Simulation summary

| crystal | system | method | remark | decrease in IR intensity per cell (single-line equivalent, matched by peak height) [km/mol] |
|---|---|---|---|---|
| amorphous InGaZnO$_{4}$ surface with 6.9 OH groups per nm² | loss peak (mostly the umbrella of CH3 bonded to Al) in the infrared difference spectrum (after less before, reacting groups only, field normal to the surface, 20 cm-1 line width) of the step O-H* + O-AlMe2* → (O)2AlMe* + CH4 (earlier: AlMe3 monomer binds at O-H and loses Me as CH4), in-plane cell area of 1.2 nm² | r2SCAN+rVV10 | not checked against measurements; one small patch, and a learned potential made the glass; noisy force constants; the product may have lower forms | 9.7 |
| α-cristobalite SiO2(101) with 4.9 single silanols per nm² | loss peak (mostly the O-H stretch of OH bonded to Hf; the lower in wavenumber of 2 such) in the infrared difference spectrum (after less before, reacting groups only, field normal to the surface, 20 cm-1 line width) of the step Hf-O-H* + SiH(NMe2)3 → Hf-O-SiH(NMe2)2* + HNMe2 (earlier: HfCl4 binds at O-H and loses Cl as HCl, then H2O replaces the grafted group's Cl with OH, releasing HCl (three times)), 1.6 nm² cell | r2SCAN+rVV10 | not checked against measurements; the product may have lower forms | 15 |
| hydroxylated monoclinic HfO$_{2}$($\bar{1}$11) with terminal and bridging OH densities of 2.3 and 2.3 nm⁻² respectively | loss peak (mostly the O-H stretch of OH bonded to two Hf) in the infrared difference spectrum (after less before, reacting groups only, field normal to the surface, 20 cm-1 line width) of the step O-MoF5* + H2O → O-MoF4(OH)* + HF (earlier: MoF6 binds at O-H and loses F as HF), in-plane cell area of 1.3 nm² | r2SCAN+rVV10 | not checked against measurements; other bonds also changed, which the equation doesn't show; the product may have lower forms | 25 |
| otherwise clean Si(111)-2×2 with adatoms | loss peak (mostly the Ge-H stretch of GeH bonded to three Si) in the infrared difference spectrum (after less before, reacting groups only, field normal to the surface, 20 cm-1 line width) of the step H* + H* → H2(g) (at an adatom and the nearest rest atom (Si-H and Ge-H)), 1.5 nm² cell | r2SCAN+rVV10 | not checked against measurements; the product may have lower forms | 12 |
| hydroxylated (001) face of monoclinic-phase ZrO$_{2}$ with bridge-bonded OH at an areal density of 7.5 nm⁻² | loss peak (mostly the O-H stretch of hydrogen-bonded OH bonded to two Zr) in the infrared difference spectrum (after less before, reacting groups only, field normal to the surface, 20 cm-1 line width) of the step O-H* + HfCl4 → O-HfCl3* + HCl, in-plane cell area of 1.1 nm² | r2SCAN+rVV10 | not checked against measurements; the product may have lower forms | 9.3 |
| hydroxylated α-Al2O3(0001), with 15.3 bridging OH per nm² | loss peak (mostly the O-H stretch of weakly hydrogen-bonded OH bonded to two Al; the higher in wavenumber of 2 such) in the infrared difference spectrum (after less before, reacting groups only, field normal to the surface, 20 cm-1 line width) of the step O-H* + O-SiMe2(NMe2)* → (O)2SiMe2* + HNMe2 (earlier: SiMe2(NMe2)2 binds at O-H and loses NMe2 as HNMe2), 1.4 nm² cell | r2SCAN+rVV10 | not checked against measurements; the product may have lower forms | 37 |
| dimerized Ge(100)-(2×1) slab with one Ge–SH and one Ge–H bond per dimer (all Ge–SH on the same side of the row) | loss peak (mostly the Ge-H stretch of GeH bonded to three Ge; the lower in wavenumber of 2 such) in the infrared difference spectrum (after less before, reacting groups only, field normal to the surface, 20 cm-1 line width) of the step S-H* + HfCl4 → S-HfCl3* + HCl, in-plane cell area of 1.3 nm² | r2SCAN+rVV10 | not checked against measurements; the product may have lower forms | 12 |